{"compound": "CaPSe3", "space_group": "P21/c, monoclinic", "method": "HSE06", "calculated band gap [eV]": 3.1}
{"compound": "Zn4Pt2Sr", "space_group": "P42/mnm, tetragonal", "method": "HSE03", "density of states within about 0.4 eV of the Fermi level [states/eV per atom]": 0.253}
{"compound": "Ga2ZnCoSc4", "space_group": "R-3m, rhombohedral", "system": "substitutional Ag on the Zn site (Ag_Zn), on 1 of 4 sublattice sites", "method": "vdW-DF2", "density of states within about 0.4 eV of the Fermi level [states/eV per atom]": 0.644, "spin polarisation near the Fermi level [%]": 3.58, "net spin moment of the cell [μB]": 2.563, "largest spin moment on one atom [μB]": 1.124}
{"compound": "TaS5", "space_group": "P21/m, monoclinic", "method": "rVV10", "bulk modulus [GPa]": 34}
{"compound": "GaNi2La2", "space_group": "C2/c, monoclinic", "method": "EV93", "density of states within about 0.2 eV of the Fermi level [states/eV per atom]": 0.718}
{"compound": "LaAuZn2In", "space_group": "I-4m2", "method": "PBEsol", "density of states within about 0.4 eV of the Fermi level [states/eV per atom]": 0.634}
{"compound": "β-HgS", "space_group": "F-43m", "system": "As substituting for Hg, 1 in 27", "method": "r2SCAN", "lattice constant a [Å]": 5.940, "mean distance from the doped site to its 4 nearest neighbours [Å]": 2.500, "change in volume per atom [%]": 0.501}
{"compound": "Mo3TiTe8", "space_group": "Pmm2, orthorhombic", "method": "r2SCAN", "density of states within about 0.4 eV of the Fermi level [states/eV per atom]": 0.426}
{"compound": "IrZrSi", "space_group": "Pnma, orthorhombic", "system": "(100) face, film thickness 6.5 Å", "method": "r2SCAN+SOC", "work function [eV]": 4.7}
{"compound": "LaBa3O4", "space_group": "Pmn21, orthorhombic", "system": "(010) face, film thickness 7.6 Å", "method": "PBEsol", "density of states within about 0.2 eV of the Fermi level [states/eV per atom]": 0.317}
{"compound": "Zr5CoPb3", "space_group": "P63/mcm", "method": "r2SCAN+rVV10", "density of states within about 0.4 eV of the Fermi level [states/eV per atom]": 0.825}
{"compound": "BiHgCsF6", "space_group": "P312, trigonal", "method": "PET-MAD-S 1.6 (machine-learned potential)", "formation energy [eV per atom]": -2.3}